Computed values

RPBE//rev-vdW-DF2 run on bond cleavage in HCOOH* to yield HCOO* and H* on Rh(111) with an acetylacetonate adlayer of 1.9 ligands nm⁻², 1.57 nm² cell, acac: acetylacetonate (remark: not checked against measurements) finished: reaction energy with each species adsorbed separately = -0.25 eV